amorphous InGaZnO4, O atom (neighbours Ga at 1.79 Å (which has 3 O), In at 2.08 Å (5 O), In at 2.21 Å (6 O); 2.58 Å from the defect) at an O vacancy (charge +1; the missing O was bonded to 1 In, 1 Ga and 1 Zn; nearest metals Ga at 1.8 Å, In at 2.1 Å, Zn at 2.7 Å, Zn at 3.0 Å and Ga at 3.4 Å) by r2SCAN meta-GGA (remark: not checked against measurements; a learned potential made the glass; this form is never the stable one in HSE06) => isotropic ¹⁷O hyperfine constant a_iso -64.0 MHz, ¹⁷O hyperfine coupling Axx (smallest-magnitude principal value) -48.0 MHz, intermediate-magnitude ¹⁷O A-tensor principal component -48.0 MHz, oxygen-17 principal hyperfine parameter A of largest magnitude -95.0 MHz
amorphous form of Ga₂O₃, O atom (neighbours Ga at 1.84 Å (which has 4 O), Ga at 1.87 Å (4 O), Ga at 2.22 Å (5 O); 2.76 Å from the defect) at an O vacancy holding one H (charge 0; as H on metal; the missing O was bonded to 3 Ga; nearest metals Ga at 1.8 Å, Ga at 2.0 Å, Ga at 2.1 Å, Ga at 3.2 Å and Ga at 3.4 Å) by r2SCAN meta-GGA (remark: not checked against measurements; a learned potential made the glass; this form is never the stable one in HSE06) => isotropic ¹⁷O hyperfine constant a_iso -33.7 MHz, ¹⁷O hyperfine coupling Axx (smallest-magnitude principal value) -27.9 MHz, intermediate-magnitude ¹⁷O A-tensor principal component -27.9 MHz, oxygen-17 principal hyperfine parameter A of largest magnitude -45.3 MHz
amorphous In-Ga-Zn-O (In:Ga:Zn = 4:2:3), O atom (neighbours Ga at 1.84 Å (which has 3 O), Zn at 1.97 Å (4 O), In at 2.11 Å (5 O), In at 2.63 Å (6 O); 2.82 Å from the defect) at an O vacancy (charge +1; the missing O was bonded to 1 In, 1 Ga and 1 Zn; nearest metals Ga at 1.7 Å, In at 2.0 Å, Zn at 2.3 Å, In at 3.2 Å and Zn at 3.4 Å) by HSE06 on r²SCAN geometries (remark: not checked against measurements; a learned potential made the glass; this form is never the stable one in HSE06) => isotropic ¹⁷O hyperfine constant a_iso -18.5 MHz, ¹⁷O hyperfine coupling Axx (smallest-magnitude principal value) -7.9 MHz, intermediate-magnitude ¹⁷O A-tensor principal component -8.3 MHz, oxygen-17 principal hyperfine parameter A of largest magnitude -39.3 MHz
amorphous In-Ga-Zn-O (In:Ga:Zn = 1:2:1), O atom (neighbours Ga at 1.91 Å (which has 3 O), Zn at 1.97 Å (4 O), Zn at 2.04 Å (4 O), In at 2.47 Å (6 O); 3.07 Å from the defect) at an O vacancy (charge +1; the missing O was bonded to 1 In and 2 Ga; nearest metals Ga at 1.6 Å, Ga at 2.8 Å, In at 2.8 Å, In at 2.9 Å and Zn at 3.2 Å) by r2SCAN meta-GGA (remark: not checked against measurements; a learned potential made the glass; this form is never the stable one in HSE06) => isotropic ¹⁷O hyperfine constant a_iso -45.3 MHz, ¹⁷O hyperfine coupling Axx (smallest-magnitude principal value) -34.7 MHz, intermediate-magnitude ¹⁷O A-tensor principal component -35.0 MHz, oxygen-17 principal hyperfine parameter A of largest magnitude -66.3 MHz
amorphous In-Ga-Zn-O (In:Ga:Zn = 1:3:2), O atom (neighbours Ga at 1.85 Å (which has 3 O), Zn at 1.91 Å (5 O), Ga at 2.15 Å (5 O), In at 2.28 Å (6 O); 3.18 Å from the defect) at an O vacancy holding one H (charge 0; as H on metal; the missing O was bonded to 2 Ga and 1 Zn; nearest metals Ga at 1.8 Å, Ga at 1.9 Å, Zn at 2.6 Å, Ga at 3.5 Å and Zn at 3.6 Å) by LAK on r²SCAN geometries (remark: not checked against measurements; a learned potential made the glass; this form is never the stable one in HSE06) => isotropic ¹⁷O hyperfine constant a_iso -48.6 MHz, ¹⁷O hyperfine coupling Axx (smallest-magnitude principal value) -38.6 MHz, intermediate-magnitude ¹⁷O A-tensor principal component -38.8 MHz, oxygen-17 principal hyperfine parameter A of largest magnitude -68.4 MHz
amorphous In-Zn oxide (In:Zn = 1:3), O atom (neighbours In at 2.15 Å (which has 5 O), In at 2.21 Å (5 O), In at 2.23 Å (6 O), In at 2.24 Å (6 O); 3.13 Å from the defect) at an O vacancy (charge +1; the missing O was bonded to 2 In and 2 Zn; nearest metals Zn at 1.8 Å, In at 2.1 Å, Zn at 2.2 Å, In at 2.9 Å and Zn at 3.0 Å) by r2SCAN meta-GGA (remark: not checked against measurements; a learned potential made the glass; it may ionize in a larger cell; this form is never the stable one in HSE06) => isotropic ¹⁷O hyperfine constant a_iso -56.7 MHz, ¹⁷O hyperfine coupling Axx (smallest-magnitude principal value) -46.5 MHz, intermediate-magnitude ¹⁷O A-tensor principal component -46.6 MHz, oxygen-17 principal hyperfine parameter A of largest magnitude -76.9 MHz
amorphous In-Ga-Zn-O (In:Ga:Zn = 1:4:1), O atom (neighbours Ga at 1.88 Å (which has 5 O), Ga at 1.89 Å (4 O), Ga at 1.90 Å (3 O); 2.93 Å from the defect) at an O vacancy (charge +1; the missing O was bonded to 1 In and 2 Ga; nearest metals Ga at 1.8 Å, Ga at 2.0 Å, In at 3.1 Å, Ga at 3.2 Å and Zn at 3.3 Å) by r2SCAN meta-GGA (remark: not checked against measurements; a learned potential made the glass; this form is never the stable one in HSE06) => isotropic ¹⁷O hyperfine constant a_iso -62.7 MHz, ¹⁷O hyperfine coupling Axx (smallest-magnitude principal value) -54.5 MHz, intermediate-magnitude ¹⁷O A-tensor principal component -54.8 MHz, oxygen-17 principal hyperfine parameter A of largest magnitude -78.8 MHz